First-principles data

optPBE-vdW gives the (100) face of YTe2 in P4/nmm (d_slab = 15.3 Å) (remark: doubtful) a density of electronic states g(E) within roughly 0.2 eV on either side of the Fermi level of 0.294 states/eV per atom. HSE06 predicts that the (110) face of Ta5Ru in P4/mmm (d_slab = 9.1 Å) has a calculated band-gap energy of 0.00 eV. HISS gives a (100)-cut slab of NiS2 (thickness ≈ 9 Å) a density of electronic states g(E) within roughly 0.2 eV on either side of the Fermi level of 0.432 states/eV per atom. PET-OMat-S (machine-learned potential) gives the (100) surface of CdHg4Se3Te2 in Imm2 (8.9 Å film) a surface energy γ of 0.12 J m⁻².